| crystal | space group | case | functional | remark | formation energy with Fermi level in mid gap [eV] |
|---|---|---|---|---|---|
| Nb₂O₁₄S₃ | No. 33 | Mo_Nb, 4a (0.06, 0.12, 0), allowed μi giving the lowest defect ΔHf | r²SCAN with HSE06 band edges | Its formation energy is below zero at every Fermi level, so either the crystal takes up this defect in bulk, or a competing phase that would limit it isn't listed | -0.25 |
| rhombohedral FOY | No. 166 | O_F, defect formation energy minimized over growth conditions | r²SCAN with HSE06 band edges | - | -0.46 |